{"compound": "Σ25 (534)[11-2] symmetric tilt grain boundary in diamond-cubic Si", "method": "r2SCAN", "remark": "from thin grains and few k-points, so it can be tenths of an eV off", "position of the highest occupied level relative to the bulk valence band edge [eV]": 0.02, "lowest unoccupied state energy referenced to the bulk conduction-band minimum [eV]": 0.20}
{"compound": "the (100) twin boundary in monoclinic HfO2", "method": "PBEsol", "remark": "from thin grains and few k-points, so it can be tenths of an eV off", "position of the highest occupied level relative to the bulk valence band edge [eV]": 0.00, "lowest unoccupied state energy referenced to the bulk conduction-band minimum [eV]": 0.04}